compound  case  theory  remark  Huang–Rhys factor on the q = 0 potential energy surface, starting from the q = +1 structure
α-quartz O2Si  hydrogen interstitial next to substitutional sulfur on the oxygen site, net magnetization 0 μB (q = +1), 1 μB (q = 0), metastable geometry for q = 0  HSE06  one charge is never the lowest (negative U); one vibration describes it poorly; from an extrapolated curve; such values missed their lab check  43